NiPt<sub>3</sub>Y<sub>4</sub> [No. 25] by DFT-r2SCAN → real permittivity ε′ at 633 nm -1.2, imaginary relative permittivity (2nk) at 633 nm 14
Al<sub>3</sub>LaPd [No. 107] by DFT-r2SCAN → real permittivity ε′ at 633 nm -7.1, imaginary relative permittivity (2nk) at 633 nm 20